Computed values

According to DFT (r2SCAN), v_N^{0} in Al10C3N6 [R3m] has a change of the net moment by a vacancy of 0.00 μB. At the hybrid DFT (HSE06) level, OsRuSi3 [Pbcn] shows a calculated band gap of 1.33 eV. According to DFT (r2SCAN), the (2-1-12) face of Ga6Au2AgLi3O12 [P-31m] has an ionization potential of 4.99 eV. According to r2SCAN+rVV10, WCu2Te4 [P-42c] has a volume of 27.9 Å³ per atom.